Simulation summary

At the PBEsol level, selenium at the antimony position (site 1 of 6) in ordered In<sub>0.5</sub>Ga<sub>0.5</sub>Sb in C2 (dopant: Se, 8.33%) shows a unit cell dimension a of 14.13 Å, a b-axis length of 6.311 Å, a c-axis lattice parameter of 8.906 Å, a mean dopant-site bond length (CN = 4) of 2.693 Å and an atomic volume change ΔΩ/Ω<sub>0</sub> of -0.123 %.
According to PBE, BaHfCCl in R3m has a unit cell dimension a of 3.573 Å and a c-axis lattice parameter of 22.76 Å.